{"formula": "HfZrO₄", "sg": "#7", "case": "nitrogen-for-oxygen substitution complexed with a missing oxygen atom, an ordered alloy", "xc": "r²SCAN", "remark": "a level of N_O–v_O may be missing", "(3+/1+) thermodynamic transition level above the valence band edge [eV]": 1.05, "(1+/0) thermodynamic transition level above the valence band edge [eV]": 3.21, "(0/1-) thermodynamic transition level above the valence band edge [eV]": 3.31, "(1-/2-) thermodynamic transition level above the valence band edge [eV]": 4.46, "(2-/3-) thermodynamic transition level above the valence band edge [eV]": 4.56}
{"formula": "monoclinic HfO₂", "sg": "#14", "case": "missing oxygen atom complexed with a hydrogen interstitial defect", "xc": "PBE0", "(1-/2-) thermodynamic transition level above the valence band edge [eV]": 5.84}
{"formula": "Rb₂NaAl₆F₂₁", "sg": "#5", "case": "vanadium-for-aluminum substitution, site 4c at 0.19 0.22 0.31", "xc": "HSE", "remark": "By its imaginary polar vibration the perfect crystal would distort at 0 K, and these numbers are for the undistorted form", "(2+/1+) thermodynamic transition level above the valence band edge [eV]": 0.49, "(2+/1+) thermodynamic transition level below the conduction band edge [eV]": 9.07, "(1+/0) thermodynamic transition level above the valence band edge [eV]": 3.21, "(1+/0) thermodynamic transition level below the conduction band edge [eV]": 6.36, "(0/1-) thermodynamic transition level above the valence band edge [eV]": 6.75, "(0/1-) thermodynamic transition level below the conduction band edge [eV]": 2.81}
{"formula": "HgZnS2", "sg": "Cm", "case": "S vacancy, site 2a at 0.44 0 0.78", "xc": "DD-RSH-CAM", "(2+/0) thermodynamic transition level above the valence band edge [eV]": 1.14, "(2+/0) thermodynamic transition level below the conduction band edge [eV]": 0.77}
{"formula": "α-Si₃N₄", "case": "arsenic-for-silicon substitution, site 6c at 0.08 0.51 0", "xc": "HSE", "remark": "further charges may be stable", "(1+/1-) thermodynamic transition level above the valence band edge [eV]": 3.44, "(1+/1-) thermodynamic transition level below the conduction band edge [eV]": 2.69, "(1-/3-) thermodynamic transition level above the valence band edge [eV]": 5.16, "(1-/3-) thermodynamic transition level below the conduction band edge [eV]": 0.98}
{"formula": "Ag₂ZnSnS₄", "sg": "#121", "case": "aluminum-for-zinc substitution", "xc": "DD-RSH-CAM", "(1+/0) thermodynamic transition level above the valence band edge [eV]": 1.75, "(1+/0) thermodynamic transition level below the conduction band edge [eV]": 0.02}
{"formula": "Cu₁₀Te₄S₁₃", "sg": "#8", "case": "promethium-for-tellurium substitution, site 2a at 0.21 0 0.53", "xc": "r2SCAN with HSE06 band edges", "remark": "4f levels left out", "(1+/1-) thermodynamic transition level above the valence band edge [eV]": 0.50, "(1+/1-) thermodynamic transition level below the conduction band edge [eV]": 0.75}
{"formula": "Ga3Al2P3S3", "sg": "Pmm2", "case": "Eu on Ga's site, site 2h at 0.5 0.17 0.49", "xc": "r2SCAN with HSE06 band edges", "(1+/0) thermodynamic transition level above the valence band edge [eV]": 0.43, "(1+/0) thermodynamic transition level below the conduction band edge [eV]": 2.24, "(0/1-) thermodynamic transition level above the valence band edge [eV]": 1.16, "(0/1-) thermodynamic transition level below the conduction band edge [eV]": 1.51}